First-principles data

* pristine (111) facet of Ag, ordered monolayer of the phosphonic acid C8H19O3P (R-PO(OH)2 → RPO3H* + ½ H2, R = octyl), grafting density 3.47 molecules/nm², 1 per simulation cell: optB88-vdW on rev-vdW-DF2 geometries (remark: this kind of calculation missed its lab check; such changes were mostly too negative; noisy by about 0.05 eV) overlayer-induced change in work function ΔW -0.58 eV
* pristine (0001) facet of Co, ordered monolayer of the alcohol C8H18O (R-OH → RO* + ½ H2, R = octyl), grafting density 4.76 molecules/nm², 1 per simulation cell: BEEF-vdW on rev-vdW-DF2 geometries (remark: this kind of calculation missed its lab check; such changes were mostly too negative) overlayer-induced change in work function ΔW -1.91 eV
* bare W(110), ordered monolayer of the thiol C12H26S (R-SH → RS* + ½ H2, R = dodecyl), 3.54 molecules per nm², 1 per cell: BEEF-vdW on rev-vdW-DF2 geometries (remark: this kind of calculation missed its lab check; such changes were mostly too negative) overlayer-induced change in work function ΔW -1.67 eV
* pristine (111) facet of Cu, ordered monolayer of the carboxylic acid C7H5F9O2 (R-COOH → RCOO* + ½ H2, R = 1H,1H,2H,2H-perfluorohexyl), grafting density 3.64 molecules/nm², 2 per simulation cell: optB88-vdW on rev-vdW-DF2 geometries (remark: this kind of calculation missed its lab check; such changes were mostly too negative; noisy by about 0.05 eV) overlayer-induced change in work function ΔW 1.12 eV
* bare (001) surface of the monoclinic polymorph of HfO₂, ordered monolayer of the thiol C12H23F3S (R-SH → RS* + H*, R = 12,12,12-trifluorododecyl, H* on a surface anion), grafting density 2.53 molecules/nm², 2 per simulation cell: BEEF-vdW on rev-vdW-DF2 geometries (remark: this kind of calculation missed its lab check; such changes were mostly too negative; includes a rearrangement of the surface) change in work function after coating, taken as the vacuum-level step with band bending neglected -0.21 eV
* clean Cu₂O(111), ordered monolayer of the carboxylic acid C13H10O2 (R-COOH → RCOO* + H*, R = biphenyl-4-yl, H* on a surface anion), grafting density 4.84 molecules/nm², 3 per simulation cell: rev-vdW-DF2 (remark: this kind of calculation missed its lab check; such changes were mostly too negative; a non-stoichiometric surface may be more stable; not every molecule is bonded to the surface; protons moved, so the layer isn't quite the equation's product; includes a rearrangement of the surface) change in work function after coating, taken as the vacuum-level step with band bending neglected -2.02 eV
* clean α-Al₂O₃(0001) surface, ordered monolayer of the thiol C12H10S (R-SH → RS* + H*, R = biphenyl-4-yl, H* on a surface anion), grafting density 5.11 molecules/nm², 2 per simulation cell: rev-vdW-DF2 (remark: this kind of calculation missed its lab check; such changes were mostly too negative) change in work function after coating, taken as the vacuum-level step with band bending neglected 0.56 eV
* bare monoclinic WO3(001), ordered monolayer of the sulfonic acid C12H26O3S (R-SO3H → RSO3* + H*, R = dodecyl, H* on a surface anion), 3.69 molecules per nm², 2 per cell: r²SCAN+rVV10 on rev-vdW-DF2 geometries (remark: this kind of calculation missed its lab check; such changes were mostly too negative; protons moved, so the layer isn't quite the equation's product) change in work function after coating, taken as the vacuum-level step with band bending neglected -0.68 eV
* pristine (110) facet of Mo, ordered monolayer of the phosphonic acid C10H6F17O3P (R-PO(OH)2 → RPO3H* + ½ H2, R = 1H,1H,2H,2H-perfluorodecyl), grafting density 2.86 molecules/nm², 1 per simulation cell: BEEF-vdW on rev-vdW-DF2 geometries (remark: this kind of calculation missed its lab check; such changes were mostly too negative) overlayer-induced change in work function ΔW -0.72 eV
* α-quartz SiO₂(0001) slab with a geminal hydroxyl coverage of 9.7 OH/nm², ordered monolayer of the silanetriol C12H25F3O3Si (O-H* + R-Si(OH)3 → O-Si(OH)2R* + H2O, R = 12,12,12-trifluorododecyl), grafting density 4.87 molecules/nm², 1 per simulation cell: optB88-vdW on rev-vdW-DF2 geometries (remark: this kind of calculation missed its lab check; such changes were mostly too negative; the silanes aren't cross-linked; includes a rearrangement of the surface) change in work function after coating, taken as the vacuum-level step with band bending neglected 0.38 eV
* pristine (0001) facet of Ru, ordered monolayer of the phosphonic acid C12H11O3P (R-PO(OH)2 → RPO3H* + ½ H2, R = biphenyl-4-yl), grafting density 4.54 molecules/nm², 2 per simulation cell: r²SCAN+rVV10 on rev-vdW-DF2 geometries (remark: this kind of calculation missed its lab check; such changes were mostly too negative) overlayer-induced change in work function ΔW -2.81 eV
* bare Au(111), ordered monolayer of the alkyne C10H18 (R-C≡CH → RCC* + ½ H2, R = octyl), 5.49 molecules per nm², 2 per cell: rev-vdW-DF2 (remark: this kind of calculation missed its lab check; such changes were mostly too negative; without the herringbone reconstruction) overlayer-induced change in work function ΔW -2.27 eV
* 4H-SiC(0001), with one OH on each top Si atom, ordered monolayer of the silanetriol C18H40O3Si (O-H* + R-Si(OH)3 → O-Si(OH)2R* + H2O, R = octadecyl), grafting density 4.07 molecules/nm², 1 per simulation cell: rev-vdW-DF2 (remark: this kind of calculation missed its lab check; on the hexagonally stacked one of this polytype's two terraces; such changes were mostly too negative; the silanes aren't cross-linked) change in work function after coating, taken as the vacuum-level step with band bending neglected 0.77 eV
* bare (101)-oriented anatase TiO₂ substrate, ordered monolayer of the thiol C12H10S (R-SH → RS* + H*, R = biphenyl-4-yl, H* on a surface anion), grafting density 3.45 molecules/nm², 2 per simulation cell: rev-vdW-DF2 (remark: this kind of calculation missed its lab check; such changes were mostly too negative; protons moved, so the layer isn't quite the equation's product) change in work function after coating, taken as the vacuum-level step with band bending neglected -0.91 eV
* dimerized Si(100)-(2×1) with each dimer atom's dangling bond saturated by one H, ordered monolayer of the alkene C6H12 (Si-H* + R-CH=CH2 → Si-CH2CH2R*, R = butyl), grafting density 3.38 molecules/nm², 2 per simulation cell: BEEF-vdW on rev-vdW-DF2 geometries (remark: this kind of calculation missed its lab check; such changes were mostly too negative) change in work function after coating, taken as the vacuum-level step with band bending neglected -0.70 eV